| compound | space group | functional | E<sub>form</sub> [eV/atom] |
|---|---|---|---|
| IrTeCl | C2/m | r²SCAN+rVV10 | -0.45 |
| InZr<sub>2</sub>N | P6<sub>3</sub>/mmc | r²SCAN+rVV10 | -1.27 |
| Re<sub>2</sub>Si | P6<sub>3</sub>/mmc | r2SCAN | -0.09 |
| Ir<sub>2</sub>ZnS<sub>4</sub> | Fd-3m | r²SCAN+rVV10 | -0.63 |
| In<sub>2</sub>BeSi<sub>4</sub>As<sub>8</sub> | I-4 | r²SCAN+rVV10 | -0.18 |
| CuRa<sub>2</sub>AsF<sub>2</sub> | R3m | PBEsol | -2.16 |
| BiHgY | P4/nmm | r²SCAN+rVV10 | -0.63 |
| Sr2GeO4 | I4/mmm | HSE06 | -2.49 |